Simulation summary

orthorhombic zirconium cobalt (space group Pnma) by r²SCAN (remark: The state that began with all its spins parallel has lost its moments, and lies 24 meV per spin above this order in r2SCAN, which is far less than parallel spins do in the model. So its spins don't follow the model, and none of these values can be relied on) => mean spins by Hirshfeld partitioning (Co) 0.88 μB
NbCoRhCu (space group F-43m) by r²SCAN => mean spins by Hirshfeld partitioning (Co) 1.31 μB
monoclinic Hf2Zr3Fe2 (space group C2/m) by r²SCAN => mean spins by Hirshfeld partitioning (Fe) 1.23 μB
Sc3Mg2Co (space group Cmmm) by r²SCAN => mean spins by Hirshfeld partitioning (Co) 0.58 μB
hexagonal CoRu3 (space group P6_3/mmc) by r²SCAN => mean spins by Hirshfeld partitioning (Co) 1.30 μB
orthorhombic Sc4CoCu2 (space group Cmmm) by r²SCAN => mean spins by Hirshfeld partitioning (Co) 1.05 μB
tetragonal Ti5VZn2 (space group I4/mmm) by r²SCAN => mean spins by Hirshfeld partitioning (V) 1.67 μB
orthorhombic La2CoPd (space group Amm2) by r²SCAN => mean spins by Hirshfeld partitioning (Co) 1.27 μB
cubic Nb6MnGa (space group Pm-3) by r²SCAN => mean spins by Hirshfeld partitioning (Mn) 2.99 μB
Nb3Fe (space group Pm-3n) by r²SCAN => mean spins by Hirshfeld partitioning (Fe) 2.40 μB
tetragonal Ti3CrIr2 (space group P4/mmm) by r²SCAN => mean spins by Hirshfeld partitioning (Cr) 1.02 μB
Y12Co6Zn (space group Im-3) by r²SCAN => mean spins by Hirshfeld partitioning (Co) 0.86 μB